Calculated properties

TaCp(CO)4 adsorbed on Al-terminated Al3Ta(110) precovered with 17.2 Al per nm², slab cell with a surface area of 1.86 nm² / rev-vdW-DF2 / shortest Ta–Al bond length between adsorbate and surface 3.02 Å / shortest C–Al bond length between adsorbate and surface 2.04 Å / shortest O–Al bond length between adsorbate and surface 1.89 Å / r_max(Ta–C), adsorbate-internal bonds 2.54 Å / maximum C–C bond distance in the adsorbate 1.43 Å / r_max(C–O), adsorbate-internal bonds 1.54 Å